Calculated properties

gallium(III) nitride, F-for-N substitution, charge +1, spin 1/2, about Cs symmetry, nucleus: N with 4 Ga at 1.94 to 1.95 Å, 1.95 Å from the atom with the most spin, mean of 2 alike; DD-PBE0 on HSE06 geometries (remark: this charge is never the stable one); isotropic ¹⁴N hyperfine coupling a 23.5 MHz; axial ¹⁴N hyperfine coupling b (A∥ = a + 2b) 2.63 MHz; quadrupole coupling eQVzz/h of ¹⁴N -0.13 MHz; net spin on the atom (in its Voronoi cell) 0.059 electrons
amorphous SiO2 between TiN(001) electrodes with 1.7 more O per nm², N atom (bonded to 6 Ti at 2.09 to 2.13 Å; 4.2 Å into the electrode from the electrode's outer plane) in a stack; r²SCAN (remark: one small model of the interface); Bader charge of N (ground state) -1.84 e
Ta2Si (I4/mcm), jump of one host Ta atom into a neighboring Ta vacancy, 2.85 Å jump with fractional vector 0.33, -0.33, 0; PBEsol + a wind-force scattering model (remark: the same calculation in r2SCAN missed its lab check; its sign is often wrong in transition metals); electron-wind coefficient K, the wind's effective charge times the resistivity (negative if pushed along the electron flow) (current along the jump) 250 μΩ cm
Zr2Cu (C2/m, #12), r2SCAN structure, axes b < c < a; LAK + Boltzmann transport with a constant relaxation time (remark: the same calculation in r2SCAN missed its lab check on Hall coefficients for a constant mean free path; the mean Hall coefficient's sign depends on the scattering that is assumed); ordinary weak-field Hall coefficient at 295 K (negative if electron-like) (averaged over directions) -2.29 ×10⁻¹⁰ m³/C
2H-tungsten diselenide, Ge-for-W substitution; HSE; distance from the Ge atom to its nearest neighbour, Se (charge +1) 2.53 Å; displacement of the Ge atom from the lattice site (charge +1) 0.06 Å; distance from the Ge atom to its nearest neighbour, Se (charge 0) 2.44 Å; displacement of the Ge atom from the lattice site (charge 0) 0.65 Å; distance from the Ge atom to its nearest neighbour, Se (charge -1) 2.44 Å; displacement of the Ge atom from the lattice site (charge -1) 0.63 Å
amorphous InGaZnO4 quenched at 3 K/ps, Ga atom (neighbours O at 1.81, 1.83, 1.87 and 1.88 Å; nearest metal Zn at 3.01 Å), defect-free, quenched sample 1; r2SCAN ΔSCF (remark: not checked against measurements; a learned potential made the glass); core-level Ga 2p binding-energy shift (relative to its element's mean in the defect-free film) -0.29 eV
bixbyite indium sesquioxide (Ia-3, #206), Al-for-In substitution, S6-symmetric In site, neutral, 1e20 defects/cm³; PBEsol (partly with r2SCAN force constants) + T-matrix and Boltzmann transport (remark: the same calculation in r2SCAN missed its lab check); lattice thermal conductivity at 300 K (free paths limited by boundaries to 20 nm) 3.44 W/(m K); lattice thermal conductivity at 300 K (free paths limited by boundaries to 100 nm) 5.73 W/(m K); lattice thermal conductivity at 300 K (free paths limited by boundaries to 1000 nm) 9.63 W/(m K)
the reaction CH3CH(CH3)NC(CH2)NC(CH3)CH3* → CH3CH(CH2)NC(CH2)NC(CH3)CH3* + H* on Ni/Si-terminated NiSi(111); harmonic transition-state theory on rev-vdW-DF2 (remark: this method missed its lab check on barriers; the surface itself rearranges); log10 of the backward rate constant in s⁻¹ (300 °C, per site at unit coverages) -8.9
interstitial O at the coincidence interface of Al-terminated θ-CuAl2(001) with Ti(0001), most stable interstitial site, one solute atom per 1.08 nm², matched at 3:15 surface cells, rotated by 15°, Ti strained by 0.1% and -3.6%; r²SCAN (remark: not checked against measurements; an idealized interface, with no sites tried inside the Ti; the partner has distorted; the host has moments that may be an artifact; the interface was relaxed in a higher electronic state); segregation energy from an interstitial site in bulk CuAl2 (negative if bound) -1.25 eV
a-SiO2 with a surface OH coverage of 4.1 per nm², tetrakis(dimethylamido)hafnium adsorbed on a full inhibitor layer of trimethoxy(phenyl)silane (bound by SiPh(OMe)3 + H* → SiC8H11O2* + CH4O; 2.1 per nm²), less one molecule per cell,, 1.45 nm² cell; transition-state theory on optB88-vdW//r2SCAN+rVV10 (remark: not checked against measurements; one patch of a glass that a learned potential made; the reference layer relaxed to a lower form; the slab has a lower form; with estimated vibrations); Arrhenius activation energy of molecular desorption (250 °C) 1.24 eV; log10 of the rate constant of molecular desorption in s⁻¹ (150 °C) 4.3; log10 of the rate constant of molecular desorption in s⁻¹ (250 °C) 7.1; log10 of the rate constant of molecular desorption in s⁻¹ (350 °C) 9.0
amorphous InGaZnO_x (In/Ga/Zn molar ratio 2/1/1), O atom (neighbours In at 2.15 Å (which has 6 O), In at 2.19 Å (6 O), In at 2.25 Å (6 O), In at 2.27 Å (6 O)), defect-free, quenched sample 3, 1 eV broadening, energy scale calibrated to ZnO's measured peak; LAK with a full core hole on r2SCAN geometries (remark: not checked against measurements; a learned potential made the glass); peak cross-section of the O K-edge absorption (1st of 3 peaks) 1.12 Mb; peak cross-section of the O K-edge absorption (2nd of 3 peaks) 0.75 Mb; peak cross-section of the O K-edge absorption (3rd of 3 peaks) 0.35 Mb
SiClN(C(CH3)(NCH(CH3)2))(CH(CH3)2)* → iPr-amd* + SiCl* on the Co/Si-terminated CoSi2(110) surface, iPr-amd: N,N'-diisopropylacetamidinate; RPBE//rev-vdW-DF2 (remark: no saddle, as the path falls straight to the products); energy of the proposed path's top above the adsorbed reactant 0.26 eV
4H-polytype SiC, (0001) surface with bilayer steps, remaining dangling bonds terminated by H, reaction PH3(g) → PH2* + H* (dissociative adsorption) at two neighbouring atoms of a step's edge (bare C and bare C), 2.62 nm² cell; HSE06-D3(BJ)//r2SCAN+rVV10 (remark: r2SCAN+rVV10 missed its lab check on barriers; a spin crossing wasn't calculated); activation barrier (from the adsorbed state) 0.10 eV; transition-state energy (relative to the separated reactants) -1.74 eV; reverse barrier 2.10 eV
amorphous Si3N4 with 4.3×10¹⁴ cm⁻² NH2 and 4.3×10¹⁴ cm⁻² NH, reaction [C4H6O2]H* + RuO4 → [C4H6O2]ORuO2(OH)* at a full inhibitor layer of butanoic acid (bound by nPrCOOH + NH2* → C4H7O2* + NH3; 4.3 per nm²), less one molecule per cell,, 1.16 nm² cell; HSE06-D3(BJ)//r2SCAN+rVV10 (remark: not checked against measurements; its edge-sharing tetrahedra may be unusually reactive; its electronic state is in doubt; one patch of a glass that a learned potential made; the slab has a lower form); transition-state energy (relative to the separated reactants) 0.56 eV; activation barrier (from the adsorbed state) 0.95 eV
native oxide of molybdenum, modeled as amorphous MoO3 with 4.1 OH per nm², reaction Ru(tmm)(CO)3 → Ru(tmm)(CO)2* + CO (Ru(tmm)(CO)3 = tricarbonyl(trimethylenemethane)ruthenium) at a full inhibitor layer of (dimethylamino)trimethylsilane (bound by SiMe3(NMe2) + H* → SiC3H9* + C2H7N; 2.7 per nm²), less one molecule per cell,, 1.46 nm² cell, gas at 10 Pa; transition-state theory on HSE06-D3(BJ)//r2SCAN+rVV10 (remark: not checked against measurements; a structure isn't fully relaxed; from a constrained structure, not a true saddle; one patch of a glass that a learned potential made; with estimated vibrations); log10 of the net rate per site in s⁻¹, ignoring competing reactions (150 °C) -16.3; log10 of the net rate per site in s⁻¹, ignoring competing reactions (250 °C) -13.3; log10 of the net rate per site in s⁻¹, ignoring competing reactions (350 °C) -11.1
reactant complex (RC) for the ligand-exchange reaction Co(CH2CHCH2)(CO)3 + AlCl3 → CoCl(CO)3 + Al(CH2CHCH2)Cl2 in the gas phase, singlet; ωB97X-D3(BJ); Al-C distance (bond that the reaction forms) 2.93 Å; Al-C Mayer bond order (bond that the reaction forms) 0.07
α-gallia, W-for-Ga substitution; DD-RSH-CAM; zero phonon line (hole capture at charge +2) 3.49 eV; relaxation energy (hole capture at charge +2) 1.25 eV; mean phonon energy (hole capture at charge +2) 80 meV; lower bound on the Huang Rhys factor (hole capture at charge +2) 15.6; classical barrier to nonradiative capture (hole capture at charge +2) 1.01 eV; emission peak if radiative (hole capture at charge +2) 2.25 eV
Al(CH3)3F* → Al(CH3)3* + F* on Al/Ir-terminated IrAl(110); harmonic transition-state theory on rev-vdW-DF2 (remark: this method missed its lab check on barriers); log10 of the forward rate constant in s⁻¹ (200 °C) -5.2; log10 of the forward rate constant in s⁻¹ (300 °C) -1.9; log10 of the forward rate constant in s⁻¹ (400 °C) 0.4
gas-phase electron-impact dissociative ionization CoCl2(OH2) + e⁻ → H2O⁺ + CoCl2 + 2e⁻; PBE0-D3(BJ)//ωB97X-D3(BJ) (remark: not checked against measurements); thermochemical threshold energy at 0 K 13.10 eV
CF3C(O)CC(O)O(ads) → CF3C(O)CCO(ads) + O(ads) on the Cu(111) surface; optB88-vdW//rev-vdW-DF2 (remark: not checked against measurements); reaction energy (each species adsorbed separately) 0.17 eV
bare Co(0001) surface, Al atom (in CH3Al; bonded to C, and to 3 Co of the surface) of reacted AlMe3 (split into CH3Al (on Co) and 2 × CH3 (on Co)), coverage 1.19 per nm²; r2SCAN+rVV10 (remark: other products may be lower); bond length Al-C 1.95 Å; shortest bond length Al-Co (to the surface) 2.40 Å; longest bond length Al-Co (to the surface) 2.42 Å; height above the adsorbate-free surface's top heavy atom 1.9 Å
aqueous reaction with reactants CH3C(O)OOH and SiH(OH)(NH2)(SiH3) and products CH3COOH and Si(OH)2(NH2)(SiH3), undissociated molecules at 1 mol/L in pure water, no explicit solvent; ωB97M-V/SMD//B3LYP-D4 (remark: checked against only a few measurements); Gibbs energy of reaction at 25 °C -447.1 kJ/mol; electronic energy of reaction -456.3 kJ/mol
bare Ru(0001), reaction BuSH → C4H9S* + H* (by C-H scission; BuSH = butanethiol), 1.01 nm² cell; r2SCAN+rVV10 (remark: not checked against measurements); reaction energy (from the separated reactants to the adsorbed products, with the surface annealed) -2.51 eV
o-hafnium dioxide (Pca2_1, #29), Si-for-Hf substitution, charge -1, spin 1/2, about C1 symmetry; HSE (remark: the electron may be partly the host's own); net spin on all the Hf atoms 0.05 electrons; net spin on all the O atoms 0.35 electrons; net spin on all the Si atoms 0.60 electrons